HSE06 hybrid DFT predicts that the neutral O vacancy (V_O) in BeO (#176) (36-atom host supercell, Be-rich regime) (remark: doubtful: it includes the strain energy of another functional's geometry) has a defect formation energy of 1.83 eV.
rev-vdW-DF2 gives the neutral Pb vacancy (V_Pb) in SrPb2O2Cl2 (#12) (28-site supercell, all Δμ = 0 relative to the elemental phases) (remark: doubtful: it includes the strain energy of another functional's geometry) a defect formation energy of 4.62 eV.
DFT (PBEsol) gives a neutral Pt vacancy (8-fold site) in Ca2Pt3AlGe4 (P-4m2) (30-atom cell, from the pure elements) a defect formation energy of 2.03 eV.
HSE06 hybrid DFT gives neutral Cu on the Pd site (Cu_Pd) (site 1 of 3) in Pd3CuO6 (#146) (40-site supercell, all Δμ = 0 relative to the elemental phases) (remark: doubtful: it includes the strain energy of another functional's geometry) a defect formation energy of -0.20 eV.
r2SCAN+SOC predicts that neutral H in an interstitial position (H_i) in SrPtAu11 (#2) (26-site supercell, all Δμ = 0 relative to the elemental phases) (remark: doubtful: it includes the strain energy of another functional's geometry) has a defect formation energy of 0.41 eV.
HSE06 hybrid DFT gives a neutral Ag vacancy (11-fold site) in La4Au2Ag3 (P-3m1) (36-atom cell, from the pure elements) (remark: doubtful: it includes the strain energy of another functional's geometry) a defect formation energy of 0.45 eV.
vdW-DF2 predicts that the neutral Pt vacancy (V_Pt) in ScHf2Pt2 (#127) (30-site supercell, all Δμ = 0 relative to the elemental phases) (remark: doubtful: it includes the strain energy of another functional's geometry) has a defect formation energy of 2.80 eV.
HSE06 hybrid DFT gives the neutral As vacancy (V_As) (site 3 of 4) in Al4B3P3As4 (#160) (56-site supercell, all Δμ = 0 relative to the elemental phases) (remark: doubtful: it includes the strain energy of another functional's geometry) a defect formation energy of 2.82 eV.
LAK gives neutral S on the Te site (S_Te) in Sc2TeS (#160) (28-site supercell, all Δμ = 0 relative to the elemental phases) (remark: doubtful: it includes the strain energy of another functional's geometry) a defect formation energy of -1.49 eV.
PET-OMat-S (machine-learned potential) gives the neutral Pt vacancy (V_Pt) (4-fold site) in La3Pt4Ge2Si2 (#71) (33-site supercell, all Δμ = 0 relative to the elemental phases) a defect formation energy of 1.95 eV.
MACE-MPA-0 (machine-learned potential) gives the neutral Gd vacancy (V_Gd) in Mg3Gd (#225) (32-atom host supercell, Mg-rich regime) (remark: not the ground state) a defect formation energy of 0.25 eV.
HSE06 hybrid DFT gives neutral H in an interstitial position (H_i) in Al7As6Sb (#160) (42-site supercell, all Δμ = 0 relative to the elemental phases) (remark: doubtful: it includes the strain energy of another functional's geometry) a defect formation energy of 1.78 eV.
r2SCAN meta-GGA predicts that a neutral Nb vacancy in TaNbRu6 (I4/mmm) (32-atom cell, from the pure elements) has a defect formation energy of 4.32 eV.
DFT-LDA gives the neutral Mg vacancy (V_Mg) (6-fold site) in MgZn2-type BaMg2 (36-atom host supercell, Ba-rich regime) (remark: doubtful: it includes the strain energy of another functional's geometry) a defect formation energy of 0.88 eV.
vdW-DF3-opt2 predicts that the neutral Bi vacancy (V_Bi) (site 1 of 2) in InBi4Se7 (#164) (36-site supercell, all Δμ = 0 relative to the elemental phases) (remark: doubtful: it includes the strain energy of another functional's geometry) has a defect formation energy of 0.68 eV.
DFT (PBEsol) gives the neutral N vacancy (V_N) (site 2 of 3) in Al2B4N5As (#146) (48-site supercell, all Δμ = 0 relative to the elemental phases) a defect formation energy of 4.77 eV.
PET-OMat-S (machine-learned potential) predicts that a neutral H interstitial in LaCoC (P42/mmc) (24-atom cell, from the pure elements) has a defect formation energy of -0.54 eV.
DFT-LDA gives the neutral Bi vacancy (V_Bi) in Ca2SnBi4 (#139) (28-site supercell, all Δμ = 0 relative to the elemental phases) (remark: doubtful: it includes the strain energy of another functional's geometry) a defect formation energy of 1.15 eV.
r2SCAN+SOC predicts that the neutral Zn vacancy (V_Zn) in TiRuZn (#107) (27-site supercell, all Δμ = 0 relative to the elemental phases) (remark: doubtful: it includes the strain energy of another functional's geometry) has a defect formation energy of 2.31 eV.
r2SCAN+rVV10 gives the neutral Se vacancy (V_Se) (site 4 of 4) in Ta2NbMoSe8 (#44) (24-site supercell, all Δμ = 0 relative to the elemental phases) a defect formation energy of 2.98 eV.
DFT (PBEsol) predicts that a neutral Zn vacancy (site 5 of 6) in MgZn6O7 (R3m) (42-atom cell, from the pure elements) has a defect formation energy of 5.54 eV.
MACE-MPA-0 (machine-learned potential) predicts that the neutral Tl vacancy (V_Tl) in Tl3AsSe3 (#160) (28-site supercell, all Δμ = 0 relative to the elemental phases) has a defect formation energy of 0.71 eV.
PET-OMAD-S (machine-learned potential) gives the neutral Sb vacancy (V_Sb) (site 4 of 4) in Ga2AsSb (#1) (48-site supercell, all Δμ = 0 relative to the elemental phases) a defect formation energy of 2.22 eV.
rev-vdW-DF2 gives the neutral Se vacancy (V_Se) in PtSSe (#164) (24-site supercell, all Δμ = 0 relative to the elemental phases) a defect formation energy of 1.85 eV.
rVV10 gives a neutral Cd vacancy (4-fold site) in Cd2Sn3ZnO6 (Cm) (24-atom cell, from the pure elements) (remark: doubtful: it relaxed to a cell whose proportions differ from the given one's by over 8%) a defect formation energy of 2.07 eV.
HSE06 hybrid DFT gives a neutral S vacancy (site 3 of 4) in Cd6ZnS7 (I-4m2) (28-atom cell, from the pure elements) a defect formation energy of 2.90 eV.
rev-vdW-DF2 predicts that the neutral N vacancy (V_N) (site 1 of 7) in Ga3Al5N7As (#8) (32-site supercell, all Δμ = 0 relative to the elemental phases) (remark: doubtful: it includes the strain energy of another functional's geometry) has a defect formation energy of 5.16 eV.
DFT (PBEsol) predicts that the neutral Hg vacancy (V_Hg) in Hg4SSeTe2 (#121) (32-site supercell, all Δμ = 0 relative to the elemental phases) has a defect formation energy of 1.52 eV.
DFT-LDA predicts that the neutral Zn vacancy (V_Zn) (14-fold site) in MgCu2Zn10 (#2) (26-site supercell, all Δμ = 0 relative to the elemental phases) (remark: doubtful: it includes the strain energy of another functional's geometry) has a defect formation energy of 0.59 eV.
r2SCAN meta-GGA gives the neutral Fe vacancy (V_Fe) in Sr2RuFeO6 (#12) (40-site supercell, all Δμ = 0 relative to the elemental phases) a defect formation energy of 5.89 eV.
HSE06 hybrid DFT gives the neutral Te vacancy (V_Te) in SnGe5Se5Te (#156) (48-site supercell, all Δμ = 0 relative to the elemental phases) (remark: doubtful: it includes the strain energy of another functional's geometry) a defect formation energy of 1.85 eV.
r2SCAN+SOC predicts that the neutral Hf vacancy (V_Hf) (site 2 of 2) in Hf3Zr4N7 (#12) (42-site supercell, all Δμ = 0 relative to the elemental phases) (remark: doubtful: it includes the strain energy of another functional's geometry) has a defect formation energy of 2.48 eV.